Calculated properties

We ran PBE0-D3(BJ) on the gas-phase reaction WF3(OH)3 → WF3(OH)2 + OH and found that its W-O internuclear distance to the outgoing ligand in the undissociated reactant is 1.862 angstrom, its sum of Wiberg-Mayer bond orders to the leaving ligand is 1.01, its relaxed force constant of the breaking bond is 411 N/m, its net Bader charge on the leaving group in the reactant is -0.48 e and its bond snapping energy (electronic, unrelaxed fragments) is 507 kJ mol⁻¹.